Q: What does r2SCAN+U and HSE06 give for FeSeO4F in C2/c, no. 15?
A: The band center of the strongest IR absorption is 853 1/cm, the intensity of the strongest infrared line is 1134 km/mol, the total infrared intensity is 5132 km/mol and the highest polar LO phonon frequency is 975 1/cm.

Q: What does r2SCAN give for Ba7ScB6O18 in R-3, no. 148?
A: The mean on-site interatomic force constant (IFC) for Ba is 83 N/m, the mean on-site interatomic force constant (IFC) for Sc is 199 N/m, the mean on-site interatomic force constant (IFC) for B is 560 N/m and the mean on-site interatomic force constant (IFC) for O is 261 N/m.

Q: What does r2SCAN give for kyanite-type Al2GeO5?
A: The mean on-site interatomic force constant (IFC) for Al is 330 N/m, the mean on-site interatomic force constant (IFC) for Ge is 602 N/m and the mean on-site interatomic force constant (IFC) for O is 308 N/m.

Q: What does r2SCAN give for AlInCu2Se2S2 in P1, no. 1 (temperature: 300 K)?
A: The a-axis lattice thermal conductivity is 5.0 W/m-K, the lattice contribution to the b-axis thermal conductivity is 4.9 W/m-K and the lattice thermal conductivity along the c axis is 5.2 W/m-K.

Task: estimate the r2SCAN+U result for FeNa3O3 in P2_1/c, no. 14.
Answer: root-mean-square displacement of Na along one axis at 0 K 0.065 Å, root-mean-square displacement of Fe along one axis at 0 K 0.041 Å and root-mean-square displacement of O along one axis at 0 K 0.062 Å

Task: estimate the r2SCAN+rVV10 result for VBa2Se4 in P2_1/m, no. 11 (temperature: 300 K).
Answer: 100 × F_cubic/F_harmonic at classical thermal displacements 21, percent of heat-carrying phonon scattering due to four-phonon processes 11 and tunnelling contribution as a percentage of thermal conductivity 11

Q: What does r2SCAN+rVV10 give for Mg3MnTe4 in Pmn21 (at 300 K)?
A: The median mean free path of heat carriers is 140 nm, the median vg (heat carriers) is 1.7 km/s and the median lifetime of the phonons responsible for heat conduction is 86 ps.

Q: What does r2SCAN+rVV10 give for InSeS in P2_1/c, no. 14 (temperature: 600 K)?
A: The 100 × F_cubic/F_harmonic at classical thermal displacements is 27, the percent of heat-carrying phonon scattering due to four-phonon processes is 16 and the tunnelling contribution as a percentage of thermal conductivity is 16.